Calculated properties

beta-TeI, neutral tellurium-site vacancy (VTe) (3-fold site), 24-atom cell, I-rich by rVV10 -> E_f -0.12 eV